Calculated properties

Within LDA, GeSi2 in Imma (at 6 GPa) (remark: doubtful: the gap is so narrow that the bands may be inverted) is found to have a mean electron effective mass of 0.27 electron masses.
GeSiO4 in Fmmm (at 3 GPa) was studied in PBE, where its mean electron effective mass equals 0.52 electron masses.
Within WC, an ultrathin sheet of cadmium iodide is found to have a mean electron effective mass of 0.49 electron masses.
Within SCAN, YLaTe3 in P3m1 is found to have a mean electron effective mass of 0.38 electron masses.